Q: What does r²SCAN+rVV10 give for HF on α-cristobalite SiO2(101) with 4.9 Cl/nm² (molecularly adsorbed at 0.61 per nm²)?
A: The net Bader charge on the adsorbate is -0.03 e and the vacuum level shift on adsorption is 0.10 eV.

Task: estimate the rev-vdW-DF2 result for Ir(CF3C(O)CC(CF3)O)(CO)2 adsorbed on Ir(211) (remark: some starts fell apart, so it may be short-lived).
Answer: net Bader charge on the adsorbate -0.84 e, work function change on adsorption (one adsorbate per 1.82 nm²) 0.39 eV and highest harmonic wavenumber of the adsorbate 2019 cm-1

Task: estimate the rev-vdW-DF2 result for NH-precovered Mo(110) (7.1 NH per nm²) with adsorbed MoO2Cl2 (surface cell area 1.12 nm²) (remark: the layer rearranges into a higher form than its reference, and a lower one may exist; an adsorbed state may be short-lived; it may split as it lands; the layer has a lower arrangement that the search missed; the search may have missed a lower arrangement of the layer).
Answer: net Bader charge on the adsorbate -2.34 e, work function change on adsorption 0.83 eV and highest harmonic wavenumber of the adsorbate 488 cm-1

Q: What does rev-vdW-DF2 give for cyclo[CCHCHCHCH] adsorbed on Al/Ni-terminated NiAl(110)?
A: The net Bader charge on the adsorbate is -1.17 e, the work function change on adsorption (one adsorbate per 0.94 nm²) is -0.44 eV and the highest harmonic wavenumber of the adsorbate is 3118 cm-1.

Task: estimate the rev-vdW-DF2 result for CHCHCCCHCHCC adsorbed on the Al/Ir-terminated IrAl(110) surface.
Answer: net Bader charge on the adsorbate -2.25 e, work function change on adsorption (one adsorbate per 1.02 nm²) -0.75 eV and highest harmonic wavenumber of the adsorbate 3077 cm-1

Task: estimate the rev-vdW-DF2 result for AlH(CH3)2F adspecies on the Al termination of Al3Ta(110).
Answer: net Bader charge on the adsorbate -0.94 e, work function change on adsorption (one adsorbate per 1.4 nm²) 0.22 eV and highest harmonic wavenumber of the adsorbate 3002 cm-1

Task: estimate the r²SCAN+rVV10 result for H2O adsorption on fluorinated β-Ga2O3(010) (2.9 F_t and 8.7 F_br per nm²) (molecularly adsorbed at 0.73 per nm²) (remark: the surface is metastable, as it has a lower form).
Answer: net Bader charge on the adsorbate 0.11 e and vacuum level shift on adsorption -0.40 eV

Task: estimate the r²SCAN+rVV10 result for SiH3(NMe2) adsorbed on bare CoSi2(111), ending in a Si-Co-Si trilayer (molecularly adsorbed at 0.91 per nm²) (remark: at best metastable, as a reacted form is lower in r2SCAN+rVV10).
Answer: net Bader charge on the adsorbate -0.06 e and work function change on adsorption -1.27 eV

Task: estimate the rev-vdW-DF2 result for Cu(CH3N(CH3)CH2C(CH3)O)(dmap) adsorbed on Cu(111) (dmap: 1-dimethylamino-2-propoxide).
Answer: net Bader charge on the adsorbate -0.22 e, work function change on adsorption (one adsorbate per 1.41 nm²) -1.61 eV and highest harmonic wavenumber of the adsorbate 3077 cm-1

Task: estimate the rev-vdW-DF2 result for SiCl2CH2CHCH2 adsorbed on the Co/Si-terminated CoSi(100) surface.
Answer: net Bader charge on the adsorbate -0.24 e, work function change on adsorption (one adsorbate per 1.17 nm²) 0.34 eV and highest harmonic wavenumber of the adsorbate 3071 cm-1

Q: What does r²SCAN+rVV10 give for adsorption structure of HfI4 on bare, non-hydroxylated β-Mo2N(001) (molecularly adsorbed at 0.69 per nm²) (remark: the surface is metastable, as it has a lower form)?
A: The net Bader charge on the adsorbate is -0.58 e and the work function change on adsorption is 0.22 eV.

Task: estimate the r²SCAN+rVV10 result for clean alpha-phase MoO3(010) substrate after MoF6 adsorption (molecularly adsorbed at 0.77 per nm²).
Answer: net Bader charge on the adsorbate -0.02 e and vacuum level shift on adsorption -0.11 eV

Q: What does r²SCAN+rVV10 give for methanol on clean Pt(111) (molecularly adsorbed at 0.94 per nm²)?
A: The net Bader charge on the adsorbate is 0.11 e and the work function change on adsorption is -0.83 eV.

Task: estimate the rev-vdW-DF2 result for atomic O on O-precovered Ru(0001) (10.1 O/nm²) (surface cell area 1.59 nm²).
Answer: net Bader charge on the adsorbate -0.75 e, work function change on adsorption 0.05 eV and highest harmonic wavenumber of the adsorbate 584 cm-1

Task: estimate the r²SCAN+rVV10 result for phenol adsorbed on bare C54-TiSi2(001) (molecularly adsorbed at 0.64 per nm²) (remark: the thin slab distorts; the surface is metastable, as it has a lower form).
Answer: net Bader charge on the adsorbate -1.50 e and work function change on adsorption -0.19 eV

Task: estimate the r²SCAN+rVV10 result for octafluorocyclobutane adsorbed on Si0.5Ge0.5(100)-(2×1), with one H on each dimer atom (molecularly adsorbed at 0.82 per nm²) (remark: one random arrangement of the alloy).
Answer: net Bader charge on the adsorbate -0.06 e and vacuum level shift on adsorption 0.00 eV

Task: estimate the r²SCAN+rVV10 result for benzene adsorbed on bare TiN(100) (molecularly adsorbed at 0.86 per nm²).
Answer: net Bader charge on the adsorbate -0.05 e and work function change on adsorption -0.22 eV

Q: What does r²SCAN+rVV10 give for SiH(NMe2)3 adsorbed on β-Si3N4(0001) with 6.0 NH2 and 6.0 NH per nm² (molecularly adsorbed at 0.67 per nm²)?
A: The net Bader charge on the adsorbate is 0.01 e and the vacuum level shift on adsorption is -0.06 eV.

Q: What does r²SCAN+rVV10 give for HF on OH-terminated 4H-SiC(0001), all top-layer Si dangling bonds capped by OH (molecularly adsorbed at 1.02 per nm²) (remark: an idealized termination)?
A: The net Bader charge on the adsorbate is -0.04 e and the vacuum level shift on adsorption is 0.44 eV.

Q: What does rev-vdW-DF2 give for CNH2 adsorbed on the Al/Rh-terminated RhAl(110) surface?
A: The net Bader charge on the adsorbate is -0.21 e, the work function change on adsorption (one adsorbate per 1.01 nm²) is -0.91 eV and the highest harmonic wavenumber of the adsorbate is 3484 cm-1.

Task: estimate the rev-vdW-DF2 result for cyclo-C(CH2CH3)(O)CHCHCHCH adsorbed on Ni(111).
Answer: net Bader charge on the adsorbate -0.76 e, work function change on adsorption (one adsorbate per 0.85 nm²) -1.11 eV and highest harmonic wavenumber of the adsorbate 3063 cm-1

Q: What does r²SCAN+rVV10 give for AlMe2Cl adsorbed on hydroxylated monoclinic ZrO2(-111), with 2.3 terminal OH, 2.3 bridging OH and 2.3 H2O per nm² (molecularly adsorbed at 0.75 per nm²) (remark: a bond of the surface opens)?
A: The net Bader charge on the adsorbate is 0.06 e and the vacuum level shift on adsorption is 0.17 eV.

Task: estimate the rev-vdW-DF2 result for CH3NH adspecies on the Si termination of Mo3Si(110).
Answer: net Bader charge on the adsorbate -0.68 e, work function change on adsorption (one adsorbate per 1.35 nm²) -0.38 eV and highest harmonic wavenumber of the adsorbate 3340 cm-1

Q: What does rev-vdW-DF2 give for Ta(HI)(NH)I* on the N-terminated ε-TaN(10-11) surface?
A: The net Bader charge on the adsorbate is -0.52 e, the work function change on adsorption (one adsorbate per 1.12 nm²) is -0.38 eV and the highest harmonic wavenumber of the adsorbate is 3313 cm-1.

Q: What does rev-vdW-DF2 give for CH2 adsorbed on Si-terminated PtSi(011) (axes b < a < c)?
A: The net Bader charge on the adsorbate is -0.80 e, the work function change on adsorption (one adsorbate per 1.58 nm²) is -0.11 eV and the highest harmonic wavenumber of the adsorbate is 3103 cm-1.

Task: estimate the rev-vdW-DF2 result for CH3CH on Si-terminated tetragonal WSi2(112) (remark: the surface itself rearranges).
Answer: net Bader charge on the adsorbate -1.15 e, work function change on adsorption (one adsorbate per 1.24 nm²) -0.29 eV and highest harmonic wavenumber of the adsorbate 2988 cm-1

Q: What does rev-vdW-DF2 give for a single H atom bound to the Si-terminated tetragonal MoSi2(112) slab already carrying 3.2 Cl adatoms per nm² (surface cell area 1.24 nm²)?
A: The net Bader charge on the adsorbate is -0.60 e, the work function change on adsorption is 0.07 eV and the highest harmonic wavenumber of the adsorbate is 2025 cm-1.

Q: What does r²SCAN+rVV10 give for SiMe3(NHSiMe3) adsorbed on hydroxylated rutile SnO2(110), with 4.7 terminal OH and 4.7 bridging OH per nm² (molecularly adsorbed at 0.78 per nm²)?
A: The net Bader charge on the adsorbate is 0.06 e and the vacuum level shift on adsorption is -0.21 eV.

Task: estimate the rev-vdW-DF2 result for CH2CH adsorbate on Ni-terminated δ-Ni2Si(100) (lattice axes b < a < c).
Answer: net Bader charge on the adsorbate -0.77 e, work function change on adsorption (one adsorbate per 1.05 nm²) -0.23 eV and highest harmonic wavenumber of the adsorbate 3087 cm-1

Task: estimate the r²SCAN+rVV10 result for ethanethiol on the clean Rh(111) surface (molecularly adsorbed at 1.01 per nm²) (remark: at best metastable, as a reacted form is lower in r2SCAN+rVV10).
Answer: net Bader charge on the adsorbate 0.14 e and work function change on adsorption -1.18 eV

Q: What does rev-vdW-DF2 give for SiHN(C(CH3)(NCH3))(CH3) adsorbed on Si-terminated NiSi2(111)?
A: The net Bader charge on the adsorbate is -0.11 e, the work function change on adsorption (one adsorbate per 1.15 nm²) is -1.46 eV and the highest harmonic wavenumber of the adsorbate is 3056 cm-1.

Q: What does r²SCAN+rVV10 give for AlMeCl2 adsorbed on a free monolayer of MoS2 (molecularly adsorbed at 0.72 per nm²)?
A: The net Bader charge on the adsorbate is 0.03 e and the vacuum level shift on adsorption is 0.49 eV.